{"compound": "oxygen-deficient tetragonal ZrO2 (P42/nmc), 1.56% of O sites vacant with no charge compensation", "system": "lattice-matched to the (111) plane of the polar phase at -2% biaxial strain, in its own lowest-energy orientation, Zr32O63 supercell", "method": "r2SCAN+rVV10", "unit-cell volume per cation site [Å^3]": 33.29, "average in-plane normal stress, (σ1 + σ2)/2, tension positive [GPa]": -3.3}
{"compound": "Co", "space_group": "P63/mmc, no. 194", "system": "randomly distributed O interstitials, c = 6.2/100 per lattice site, FM starting guess", "method": "PBEsol", "Fermi-level DOS per atom [states/(eV atom)]": 0.88}
{"compound": "a-Si3N4 slab terminated by NH2 (4.3 nm⁻²) and NH (4.3 nm⁻²)", "system": "bis(ethylcyclopentadienyl)ruthenium adsorbed on a full inhibitor layer of CF3COOH (bound by CF3COOH + NH2* → C2O2F3* + NH3; 3.4 per nm²), less one molecule per cell,, supercell area of 1.16 nm²", "method": "r2SCAN+rVV10", "remark": "not checked against measurements; one patch of a glass that a learned potential made; the slab has a lower form", "energy change on adsorption of the intact molecule (negative if bound) [eV]": -0.91}
{"compound": "orthorhombic Hf0.5Zr0.5O2 between TiN(111) electrodes with 5.6 more O per nm²", "system": "O atom (bonded to 3 Ti at 2.03 to 2.64 Å and 2 Hf at 2.14 to 2.27 Å; 2.3 Å from the defect's centre; 1.5 Å into the orthorhombic Hf0.5Zr0.5O2 from the electrode's outer plane that the polarization points towards) at F on O's site (2.0 Å into the orthorhombic Hf0.5Zr0.5O2 from the electrode's outer plane that the polarization points towards) in a stack", "method": "PBEsol ΔSCF on r2SCAN geometries", "remark": "atoms' shifts narrowly missed their lab check; one small model of the interface; the oxide has a head-to-head domain wall; the shift's zero is unsure by a few tenths of an eV", "core-level O 1s binding-energy shift (relative to the mean line 3 to 5.5 Å from the metal in the orthorhombic Hf0.5Zr0.5O2 without the defect) [eV]": -0.45, "initial-state part of the O 1s shift (relative to the mean line 3 to 5.5 Å from the metal in the orthorhombic Hf0.5Zr0.5O2 without the defect) [eV]": -0.02, "final-state (screening) part of the O 1s shift (relative to the mean line 3 to 5.5 Å from the metal in the orthorhombic Hf0.5Zr0.5O2 without the defect) [eV]": -0.43}
{"compound": "a-Al2O3 with an OH site density of 7.2 sites/nm²", "system": "reaction O-H* + MoO2Cl2 → O-MoO2Cl* + HCl at a full inhibitor layer of butyltrihydroxysilane (bound by Si(nBu)(OH)3 + OH* → SiC4H11O3* + H2O; 3.6 per nm²), less one molecule per cell,, supercell area of 1.11 nm²", "method": "ωB97M-V//r2SCAN+rVV10", "remark": "not checked against measurements; one patch of a glass that a learned potential made; the separated products may be too high; the slab has a lower form", "ΔE, separated reactants → separated products [eV]": -0.48}
{"compound": "amorphous In-Ga-Zn-O (In:Ga:Zn = 1:1:4)", "system": "O atom (neighbours Zn at 1.93 Å (which has 3 O), Zn at 1.96 Å (4 O), In at 2.08 Å (6 O), Zn at 2.25 Å (5 O); 3.24 Å from the defect) at an O vacancy (charge +1; the missing O was bonded to 4 Zn; nearest metals Zn at 1.9 Å, Zn at 1.9 Å, Zn at 2.7 Å, Zn at 2.7 Å and Zn at 3.4 Å)", "method": "r²SCAN", "remark": "a learned potential made the glass; it may ionize in a larger cell; this form is never the stable one in HSE06", "l = 0 component of the spin population in the atom's PAW augmentation sphere [electrons]": 0.003, "on-site p spin magnetisation within the PAW radius [electrons]": 0.033}
{"compound": "AsBr3⁻ formation by electron attachment to gas-phase AsOBr3 with loss of a neutral oxygen atom", "method": "CCSD(T)//ωB97X-D3(BJ)", "remark": "not checked against measurements", "thermochemical onset at 0 K [eV]": 1.16}
{"compound": "the aqueous oxidation of the Si-Si bond of Si(OSiH3)3-SiH3 (a cluster model of silicon under its native oxide) by peracetic acid", "system": "3 further explicit waters, etchant at 1 mol/L, multistep oxidation", "method": "ωB97M-V/C-PCM//B3LYP-D4", "remark": "this method missed its lab check", "ΔG‡(25 °C, largest rise from reactants or any earlier minimum) [kJ mol⁻¹]": 96.8, "log10 of the reaction rate per bond in 1/s from the Eyring equation at 25 °C with 1 M etchant": -4.2}
{"compound": "Si-terminated PtSi(011) slab (axes b < a < c) carrying adsorbed CH2CCHCCH", "method": "detailed balance with unit sticking on rev-vdW-DF2", "remark": "this method missed its lab check on binding energies", "log10 of the rate constant for desorption in s⁻¹ at 200 °C": -15.5, "log10 of the rate constant for desorption in s⁻¹ at 300 °C": -9.6, "log10 of the rate constant for desorption in s⁻¹ at 400 °C": -5.4}
{"compound": "CH2C(CH2)NC* decomposition to CH2CCH2* + CN* on an Ni-terminated δ-Ni2Si(100) slab with axes labelled so that b < a < c", "method": "RPBE//rev-vdW-DF2", "remark": "not checked against measurements", "reaction energy relative to isolated adsorbed species, without coadsorbate interactions [eV]": 0.05}
{"compound": "Co(CO)(NO)* → Co(NO)* + CO* on Co/Si-terminated CoSi(100)", "method": "harmonic transition-state theory on RPBE//rev-vdW-DF2", "lg(k_fwd/s⁻¹) at 200 °C": 10.2, "lg(k_fwd/s⁻¹) at 300 °C": 10.8, "lg(k_fwd/s⁻¹) at 400 °C": 11.2, "log10 of the reverse rate constant in s⁻¹ at 300 °C, per site at unit coverages": 11.5}
{"compound": "a-HfO2 with an OH site density of 6.7 sites/nm²", "system": "reaction O-H* + HfCl4 → O-HfCl3* + HCl at a full inhibitor layer of ethanethiol (bound by EtSH + OH* → C2H5S* + H2O; 3.3 per nm²), supercell area of 1.19 nm²", "method": "HSE06-D3(BJ)//r2SCAN+rVV10", "remark": "not checked against measurements; from a constrained structure, not a true saddle; one patch of a glass that a learned potential made", "saddle-point energy relative to the isolated reactants [eV]": -0.95, "activation energy from the adsorbed state [eV]": 0.71, "shift of the transition-state energy by the inhibitor, inhibited less uninhibited surface, each at its best site [eV]": 0.82}
{"compound": "MgO", "space_group": "Fm-3m, no. 225", "system": "vanadium replacing Mg", "method": "r²SCAN", "Bader charge of the V atom in charge state +3 [e]": 2.37, "Bader charge of the V atom in charge state +2 [e]": 2.18, "Bader charge of the V atom in charge state +1 [e]": 1.87, "Bader charge of the V atom in charge state 0 [e]": 1.42}
{"compound": "the aqueous cleavage of the Ga-N bond of Ga(OH)2(H2O)-NHGa(OH)2(H2O) (a cluster model of GaN) by HBr", "system": "3 further explicit waters, etchant at 1 mol/L, its parts already together, a path on which the metal first binds the new group", "method": "ωB97M-V/C-PCM//B3LYP-D4", "remark": "this method missed its lab check; the metal has fewer neighbors than in many solids, so may react far more easily than its film; the metal may hold too few waters; ωB97M-V's barriers on metals are below measured ones; forms with a further bridge, which can be much lower, were left out", "ΔG‡(25 °C, largest rise from reactants or any earlier minimum) [kJ mol⁻¹]": 41.6, "log10(k_Eyring/s⁻¹) per bond at 25 °C with 1 mol/L pre-associated etchant": 5.5}
{"compound": "Si dangling bond (backed by three N) near the interface of SiO2 on Si3N4 (model 2)", "system": "distance from interface 2 into the amorphous Si3N4: 2.4 Å", "method": "HSE06", "remark": "one site in one model; this method missed its lab check", "Fermi contact coupling of 29Si at the atom carrying the most spin, charge state 0 [MHz]": -912.9}
{"compound": "4H-SiC", "system": "La interstitial migration, path: the lowest for long-range travel within one plane, charge +3", "method": "HSE06", "remark": "not checked against measurements", "migration energy ΔEm [eV]": 2.79, "migration volume (positive if pressure raises the barrier) [Å^3]": -2.2, "strain derivative of the migration barrier for biaxial strain in the (001) plane (tensile positive) [meV/%]": 23, "(∂Em/∂ε)_min over orientations, uniaxial stress along [100], tension positive [meV/%]": -91, "highest change in migration barrier per unit tensile strain over all orientations, uniaxial stress along [100] [meV/%]": 209}